Simulation summary

We ran r²SCAN+rVV10 on wurtzite AlN co-doped with Mg (25% of cation sites) and Ti (25% of cation sites) (stress-free, one quasi-random Al24Mg12Ti12N48 cell, uniform polarization reversal through the layered hexagonal structure) (remark: this method missed its lab check; probably an upper bound; real films switch at far lower fields) and found that its intrinsic coercive field from max. dE/dP along the path, forward switching is 9.1 MV/cm and its intrinsic Ec from the steepest slope of the path (backward) is 7.3 MV/cm.
When the Ru interstitial in monoclinic ordered Sc0.125Al0.875N (No. 8) (an ordered alloy) is calculated with hybrid DFT (HSE06) (remark: a lower state may be missing; not converged with the cell's size; less sure for a partly filled d or f shell; the host's gap may be too narrow; this method missed its lab check), the transition level ε(-/2-) measured from the VBM is 4.42 eV and the transition level ε(-/2-) measured down from the CBM is 0.95 eV.
When the 13 O atoms (those within 4 Å of the defect) at an O vacancy (charge 0; the missing O was bonded to 1 In and 2 Ga; nearest metals Ga at 1.6 Å, Ga at 1.8 Å, In at 2.3 Å, Zn at 2.9 Å and Zn at 3.0 Å) in amorphous InGaZnO4 is calculated with DFT (r2SCAN) (remark: not checked against measurements; a learned potential made the glass), the mean O 1s ΔBE (initial state, same atoms, defective minus defect-free) is 0.11 eV.
When the reaction O-H* + SiMe3(NEt2) → O-SiMe3* + HNEt2 (first ligand exchange) on amorphous SiO2 with 4.1 OH per nm² (1.45 nm² cell) is calculated with ωB97M-V//r²SCAN+rVV10 with a CCSD(T) cluster correction (remark: r2SCAN+rVV10 missed its lab check on barriers; a higher saddle may lie on the way; one patch of a glass that a learned potential made; the reference surface relaxed to a lower form; the saddle covers only a later part of the step), the activation barrier relative to the start of the reaction pathway is 0.54 eV, the TS energy vs. separated reactants is -0.67 eV, the reverse reaction barrier relative to the adsorbed product state is 0.94 eV and the effective energy barrier including the desorption step (largest climb from any state to any later state) is 0.61 eV.